InGa2As3 (indium gallium arsenide) (P3m1)
functional: PET-MAD-S 1.6 (machine-learned potential)
atomic volume: 24.7 Å³/atom

Sn9Se16Cl2 (C2/m), middle pair
functional: r2SCAN+D3(BJ)
shortest Cl–Cl distance: 5.468 Å

GaAl5P3As3 (P31m)
functional: GFN1-xTB (tight binding)
G_VRH: 33.44 GPa
isotropic Young's modulus in the Voigt–Reuss–Hill (VRH) scheme: 86.18 GPa
highest Γ-point phonon frequency of the simulation cell: 392.9 cm⁻¹
mixing enthalpy with respect to P3m1 Ga2PAs and P3m1 Al2PAs: -21.80 meV per atom
ν_VRH: 0.288
theoretical Vickers hardness (Hv, empirical model): 5.050 GPa

ScGaAl2N4 (Pm), Zr substituting for Sc, under +3% of biaxial strain in the (010) plane ({11-20} on the underlying hexagonal axes), 1 in 4
functional: HSE06 hybrid DFT
computed largest gap near EF: 2.800 eV
computed highest occupied to lowest unoccupied eigenvalue gap: 0.363 eV
total spin moment per cell: 1 Bohr magnetons
max. atomic spin moment ms: 0.174 Bohr magnetons

Fe-Co-Pd compound Fe2CoPd (P4/mmm)
functional: DFT (PBE)
K0: 168 GPa

Ta5NbN6 (tantalum niobium nitride) (P-6), neutral vacant N site (Va_N), vs. pure elements, 36 atoms/cell
functional: LAK
remark: doubtful: it includes the strain energy of another functional's geometry
ΔEf: 3.27 eV

Au-In compound AuIn4 (Ccce)
functional: DFT (PBE)
N(E) within ~0.4 eV of EF: 0.417 states/eV per atom

KI (potassium iodide), (001) film, thickness ≈ 10 Å, Cs substituted for the outermost K
functional: PBE+D3
E_vac − E_VBM: 4.19 eV

Sn6C5Ge (P3m1), P substituting for Sn (site 2 of 6), 1 in 18
functional: r2SCAN meta-GGA
a-axis length: 3.611 Å
unit cell dimension c: 18.52 Å
⟨dNN⟩ at the dopant site: 1.785 Å
relative change in mean atomic volume: -1.991 %

BiSb3Se3Te3 (Pm), sheet, 1L nanosheet
functional: HSE06@PBE
remark: doubtful
E_vac − E_VBM: 5.07 eV

Co-Al compound CoAl5, (001) film, t_film ≈ 13 Å, surface ∥ parent {111}_cubic
functional: DFT (PBEsol)
a-axis length: 2.812 Å
cell length b: 4.726 Å
mean NN distance: 2.573 Å
vertical distance between the top and bottom atoms: 11.25 Å

KBiO3 (potassium bismuthate) (R-3)
functional: DFT (PBE)
G_VRH: 22.98 GPa
isotropic Young's modulus in the Voigt–Reuss–Hill (VRH) scheme: 60.04 GPa
stiffness matrix element C11: 118.2 GPa
stiffness matrix element C12: 60.26 GPa
stiffness matrix element C13: 21.12 GPa
stiffness matrix element C33: 63.69 GPa

ordered Sn0.5Ge0.5S0.5Se1.5 (Pm), sheet, 2L
functional: DFT-LDA
remark: doubtful
electron affinity: 5.81 eV

Co-Cu compound CoCu3 (Pm-3m)
functional: MACE-MPA-0 (machine-learned potential)
vt (polycrystal): 2.529 km s⁻¹
elastic-constant Debye temperature TD: 371.4 K

ordered GaTe0.5Se0.5 (P3m1), neutral vacant Te site (Va_Te) (site 2 of 2), supercell of 32 atoms
functional: PBE+D3(BJ)
mean outward relaxation of the nearest neighbours around the defect: -0.277 Å
maximum atomic displacement in the host lattice: 0.291 Å

anatase-type tin dioxide (I4_1/amd), neutral vacant Sn site (Va_Sn), 30-site supercell, μ_O at the O-rich limit
functional: MACE-MPA-0 (machine-learned potential)
ΔEf: 5.36 eV

MgCaGe4O10 (P1)
functional: r2SCAN meta-GGA
remark: doubtful
hole effective mass (harmonic mean over directions): 4.167 m_e

In2PBr (Pmn2_1), sheet, 2L
functional: PBE+D3(BJ)
electron effective mass: 0.28 m_e

SrCd2Sb2 (P-3m1), (11-20) surface, 7.1 Å film
functional: PET-MAD-S 1.6 (machine-learned potential)
surface energy γ: 0.58 J/m2

Ni-Fe compound NiFe (C2/m), (001) slab, film 12.8 angstroms in thickness
functional: DFT (PBEsol)
vacuum work function: 4.25 eV

ScInAlN3 (P3m1), (11-20) surface, 9.4 Å film
functional: SevenNet-0 (machine-learned potential)
surface energy γ: 1.34 J/m2

Mg-Au-Al compound MgAu2Al (P6_3/mmc), (10-10) slab, film 11.5 angstroms in thickness
functional: PBE+D3
vacuum work function: 4.16 eV

Ga6NP2As3 (Cm), neutral vacant Ga site (Va_Ga) (site 2 of 6), supercell of 36 atoms
functional: DFT (PBEsol)
computed highest occupied to lowest unoccupied eigenvalue gap: 0.000 eV

(100)-oriented ordered Ta0.5Nb0.5C surface (C2/m), film 22.4 angstroms in thickness
functional: DFT (PBE)
surface energy γ: 1.50 J/m2